Calculated properties

When the Cl_N defect in h-boron nitride is calculated with r2SCAN+rVV10, the nearest-neighbor Cl-B distance (charge state -2) is 1.87 Å and the displacement of Cl from the lattice site in charge state -2 is 2.02 Å.